Bi2S3, freestanding sheet; DFT-LDA; minimum optical phonon frequency ω_min at the Γ point (imaginary modes negative): 47.71 cm^-1
orthorhombic FeCo2Ga (Cmmm); SevenNet-0 (machine-learned potential) (remark: without LO-TO splitting); highest-frequency Γ mode without LO–TO splitting: 248 cm^-1
L12 Pd3Pt (Pm-3m), on the lattice of Pd3Fe; MACE-MPA-0 (machine-learned potential); vL (polycrystal): 4.666 km s⁻¹; transverse elastic wave velocity in the polycrystal: 2.184 km s⁻¹; Debye characteristic temperature from elastic data: 298.1 K
monoclinic InSbSTe2 (Pm); GGA-PBEsol; crystal density: 6.043 g/cm3; average nearest-neighbor distance ⟨dNN⟩: 2.755 Å; unit-cell edge length a: 7.120 Å; lattice constant b: 4.133 Å; lattice parameter c: 10.16 Å; cell angle beta (conventional cell): 105.7 degrees
rhombohedral Zn2SnGeO6 (R3), under biaxial strain of +1.5% in the (0001) plane; GGA-PBE; unit-cell edge length a: 5.293 Å; lattice parameter c: 13.59 Å; crystal density: 6.315 g/cm3; average nearest-neighbor distance ⟨dNN⟩: 1.979 Å; minimum first-shell distance around Zn: 2.018 Å; d_max from Zn to its first coordination shell: 2.039 Å
Heusler LiPd2Ge; GGA-PBEsol; unit-cell edge length a: 5.997 Å; crystal density: 9.004 g/cm3; average nearest-neighbor distance ⟨dNN⟩: 2.597 Å; vs measured: a = 6.01 Å (Heusler (L2_1A type), X-ray diffraction)
monoclinic GePb3C3Sn (Pm); PET-MAD-S 1.6 (machine-learned potential); minimum optical phonon frequency ω_min at the Γ point (imaginary modes negative): 38.60 cm^-1
Cu2PbO2 (C2/c); PBE+rVV10L; effective mass of electrons: 0.42 mₑ
monoclinic Ti5Al3N8 (C2/m); r²SCAN; atomic volume: 9.1 Å^3/atom
tetragonal NaCuH2O2 (P-4m2); MACE-MPA-0 (machine-learned potential); formation energy from the elements: -0.98 eV atom⁻¹
GeSiN2O (Cm), +2.4% uniaxial strain along [001]; PET-OMAD-S (machine-learned potential); atomic volume: 13.0 Å^3/atom
CdZnIn4O8 (F-43m); GGA-PBE (remark: doubtful); mean clamped-ion dielectric constant: 5.000; n_avg (long-wavelength limit, mean over directions): 2.236